DFT results

When the band of the antisymmetric N-C stretch of CH3 bonded to N (one mode per cell) at the reacting site after the step SiMe3(NMe2) → SiMe3* + NMe2* on bare MgO(100) surface (cell area 1.4 nm²) is calculated with rev-vdW-DF2 (remark: not checked against measurements; the product may have lower forms), the infrared intensity per cell for polarization perpendicular to the surface is 0.0 km/mol.
We ran DFT-r2SCAN on a freestanding 0.68 nm (112) film of NbAs (space group I41md, No. 109) (asymmetric slab of 6 atomic layers, ordered N adlayer (3.2 atoms/nm²) on the Nb-terminated top surface) (remark: magnetic here, unlike the bulk, perhaps spuriously; functionals differ widely on its moments) and found that its largest local magnetic moment on any atom is 0.63 μ_B, its min. on-site moment μ_min (negative if antiparallel to μ_max) is -0.13 μ_B and its net magnetic moment per 13-atom cell (sum of atomic moments) is 0.88 μ_B.
We ran rev-vdW-DF2 on solid Hf(C8H13O3)4 (C8H13O3 has SMILES CC([O-])=CC(=O)OC(C)(C)C) (molecular crystal, space group I41/a, 2 formula units per primitive cell, hypothetical packing copied from the Zr analogue) (remark: this method missed its lab check on differences between like compounds; melting and decomposition are ignored; this method overstates metal-organics' vapor pressures, on average over tenfold; a very soft mode may overstate the entropy and pressure; this functional's sublimation energies depend on the pseudopotentials) and found that its log10(p_vap/Pa) at 25 °C is -12.4, its log10(p_vap/Pa) at 200 °C is 0.1 and its log10(p_vap/Pa) at 250 °C is 2.1.
We ran RPBE//rev-vdW-DF2 on CHCCHCHCCH on Rh(100) (remark: the same calculation in rev-vdW-DF2 missed its lab check) and found that its adsorption energy, with more negative values meaning stronger binding is -4.73 eV and its ΔE_form (ref. CH4(g) and H2(g)) is 7.05 eV.
We ran LAK on r2SCAN geometries on an O vacancy (charge +1; the missing O was bonded to 1 In and 2 Ga; nearest metals Ga at 1.6 Å, In at 2.1 Å, Ga at 2.8 Å, In at 3.4 Å and Ga at 3.5 Å) in amorphous InGaO_x (In/Ga = 1/1) (remark: not checked against measurements; a learned potential made the glass) and found that its root-mean-square width of the entire electron spin resonance spectrum arising from indium, gallium and hydrogen hyperfine interactions is 98.5 mT, its standard deviation σ of the entire In, Ga and H hyperfine pattern in ESR after removing the nucleus with the largest contribution is 60.2 mT and its spin participation number divided by the number of atoms in the cell (N ≈ 180) is 0.045.
When the pre-reaction complex of the gas-phase protonolysis WOF4 + (CH3)3CNH2 → WO((CH3)3CNH)F3 + HF (singlet state) is calculated with ωB97X-D3(BJ), the W–F distance (bond broken in the reaction) is 1.87 Å, the W-F MBO (bond broken on reaction) is 0.98, the H–N distance (bond broken in the reaction) is 1.02 Å, the H-N MBO (bond broken on reaction) is 0.96, the W-N bond distance (bond that forms during the reaction) is 2.40 Å and the Mayer bond order of the new W–N bond made by the reaction is 0.31.
When S substituting for Si at the coincidence interface of tetragonal MoSi2(110) with N-terminated TiN(111) (one solute atom per 0.71 nm², matched at 4:9 surface cells, rotated by 0.1°, TiN strained by 0.9% and 0.6%) is calculated with RPBE (remark: not checked against measurements; an idealized interface, with no sites tried inside the TiN), the lowest segregation energy, referenced to a substitutional site in bulk MoSi2 (negative values favour segregation) is -1.57 eV.
When a pair made of Cd at the In position and a vacant P site in zinc-blende InP (space group F-43m, No. 216) (charge 0, atom: In with 3 P at 2.61 to 2.67 Å and 1 In at 3.19 Å, 2.1 Å from the defect) is calculated with DFT-r2SCAN (remark: the vacancy's electrons may be shared out unevenly), the ground-state partial charge on indium from Bader analysis is 0.56 e and the Bader charge difference Δq of In (defective minus pristine crystal) is -0.26 e.
When interstitial Ru in InAl3As4 (space group P-43m) (an ordered alloy) is calculated with DFT-r2SCAN (remark: the spin is unsure; a lower state may be missing), the unpaired-spin count for q = +2 is 0.0, the unpaired-spin count for q = +1 is 1, the unpaired-spin count for q = 0 is 2, the unpaired-spin count for q = -2 is 0.0, the local magnetic moment on the Ru atom in charge state +1, within its PAW sphere is 0.78 μ_B and the local magnetic moment on the Ru atom in charge state 0, within its PAW sphere is 1.50 μ_B.
When Al-site In near the a-Al2O3/a-In3GaZn2O8 interface (a-In3GaZn2O8 side, 0.4 Å from interface 1, site with 5 O nearest neighbors) is calculated with TASK (remark: one site in one model; shallow levels aren't counted), the Fermi-level-independent charge state in the band gap of amorphous In3GaZn2O8 is 0.00 e.
When near-interfacial V_O defect with one S atom added, a-Al2O3 on a-InGaZnO4 (in the amorphous InGaZnO4, 2.4 Å away from interface 1) is calculated with DFT-HSE06 (remark: one site in one model; one charge is only metastable; the glass itself may hold the carrier; the passivant doesn't stay bonded at the defect; includes a wider rearrangement of the stack; an unsure charge correction; this method missed its lab check), the thermodynamic charge-state transition energy (+6/+5) measured from the valence band top of amorphous InGaZnO4 is 2.63 eV.
We ran LAK on r2SCAN geometries on an O atom (bonded to 3 In at 2.06 to 2.12 Å) (the higher in coupling of 2 such) in In-Ga-Zn oxide (amorphous, 10:1:1 metal atomic ratio) (defect-free, melt-quenched sample 6) (remark: such values missed their lab check; a learned potential made the glass) and found that its ¹⁷O quadrupolar coupling constant C_Q is 4.46 MHz.